Crystal & Symmetry & Theory & Remark & Result \\
\hline
La$_2$SiO$_5$(100) (X1 oxyorthosilicate structure) with a V(110) overlayer & - & r2SCAN+rVV10 with HSE06 band edges & - & n-SBH 1.64 eV \\
P4/mmm TiAlN2(001) [rock salt (100)] on Fm-3m LiF(100) & - & r2SCAN+rVV10 with HSE06 band edges & this method failed a lab check: a barrier's change between two metals on one substrate & n-SBH 3.23 eV; p-SBH 8.61 eV \\
MoS$_2$(0001) [R3m] on a LaOF(101) [P4/nmm] substrate & - & r2SCAN+rVV10 with HSE06 band edges & - & E$_v$(film) - E$_v$(substrate) 1.21 eV; E$_c$(film) - E$_c$(substrate) -3.78 eV \\
K$_2$SiF$_6$(111) [Fm$\bar{3}$m] on a Ba$_5$Ta$_4$O$_{15}$(0001) [P$\bar{3}$m1] substrate & - & r2SCAN+rVV10 & - & work of separation (WoS) 0.830 J m-2; closest atomic contact across the interface 2.78 Å; interface dipole 0.954 eV \\
Fm-3m NaBr(100) on C2/m Ga2O3(100) & - & r2SCAN+rVV10 with HSE06 band edges & - & E$_v$(film) - E$_v$(substrate) 0.882 eV; E$_c$(film) - E$_c$(substrate) 2.05 eV \\
Ti$_5$Si$_3$(10$\bar{1}$0) [P6$_3$/mcm] on a HfO$_2$(100) [P4$_2$/nmc] substrate, lattice match 2 & - & r2SCAN+rVV10 & this method failed a lab check: work of separation & work of separation (WoS) 2.73 J m-2 \\
Co$_2$Si(100) [Pnma]/B(01$\bar{1}$2) [R$\bar{3}$m] interface & - & r2SCAN+rVV10 with HSE06 band edges & this method failed a lab check: a barrier's change between two metals on one substrate & n-SBH 1.41 eV; p-SBH 0.639 eV \\
Bi1 Hf2 O8 Y1 & P1 & r²SCAN & - & computed band-gap energy 1.95 eV \\